DFT results

At the LDA level, CsClF6 (R-3) shows an orientationally averaged effective hole mass (harmonic average) of 2.574 m0.